DFT results

PBEsol predicts that KLaHf₂O₆ (potassium lanthanum hafnium oxide) in P4/mmm, #123 has a unit-cell parameter a of 4.064 Å, a c-axis length of 8.221 Å, a D_calc of 7.717 g/cm³ and a mean nearest-neighbour distance of 2.197 Å.